DFT results

crystal  system  theory  result
gaseous (CF3CO)2O⁺  doublet, cation of: trifluoroacetic anhydride  ωB97X-D3(BJ)  least positive Hirshfeld charge on one F atom -0.03 e; most positive Hirshfeld charge on one F atom -0.02 e; Hirshfeld charge on each C atom 0.28 e; least positive Hirshfeld charge on one O atom -0.02 e; most positive Hirshfeld charge on one O atom 0.01 e; lowest Hirshfeld spin population on one F atom 0.00
gaseous c-C4F6  name: hexafluorocyclobutene  ωB97X-D3(BJ)  least positive Hirshfeld charge on one F atom -0.07 e; most positive Hirshfeld charge on one F atom -0.03 e; least positive Hirshfeld charge on one C atom 0.05 e; most positive Hirshfeld charge on one C atom 0.12 e
gaseous CH2FCF2⁻  singlet, in loosely held pieces, anion of: 1,1,2-trifluoroethyl radical  ωB97X-D3(BJ)  least positive Hirshfeld charge on one F atom -0.69 e; most positive Hirshfeld charge on one F atom -0.10 e
gaseous C2F3Cl⁺  doublet, cation of: chlorotrifluoroethylene  ωB97X-D3(BJ)  least positive Hirshfeld charge on one F atom 0.06 e; most positive Hirshfeld charge on one F atom 0.08 e; least positive Hirshfeld charge on one C atom 0.17 e; most positive Hirshfeld charge on one C atom 0.30 e; Hirshfeld charge on the Cl atom 0.29 e; lowest Hirshfeld spin population on one F atom 0.08
gaseous CHF2CF2CHF2⁺  doublet, cation of: 1,1,2,2,3,3-hexafluoropropane  ωB97X-D3(BJ)  least positive Hirshfeld charge on one F atom -0.03 e; most positive Hirshfeld charge on one F atom 0.05 e; least positive Hirshfeld charge on one CH group 0.27 e; most positive Hirshfeld charge on one CH group 0.39 e; Hirshfeld charge on the C atom that bears no H 0.21 e; lowest Hirshfeld spin population on one F atom 0.00
gaseous C2F5I  name: pentafluoroiodoethane  ωB97X-D3(BJ)  least positive Hirshfeld charge on one F atom -0.07 e; most positive Hirshfeld charge on one F atom -0.06 e; least positive Hirshfeld charge on one C atom 0.08 e; most positive Hirshfeld charge on one C atom 0.18 e; Hirshfeld charge on the I atom 0.05 e